Computed values

SCAN gives an ultrathin sheet of WSSe (in-plane ε_xx = ε_yy = +2%) (remark: doubtful) an ionisation energy of 5.9 eV.
rVV10 predicts that an ultrathin sheet of GeSb₂Se₂Te₂ (uniaxially strained in-plane by +1%, normal to a shortest lattice vector) (remark: doubtful) has an ionisation energy of 4.6 eV.
r2SCAN+D3(BJ) predicts that an ultrathin sheet of ordered In₀.₅Ga₀.₅Se (remark: doubtful) has an ionisation energy of 6.1 eV.
PBEsol gives an ultrathin sheet of hafnium diselenide (HfSe₂) (in-plane ε_xx = ε_yy = +2%) an ionisation energy of 5.7 eV.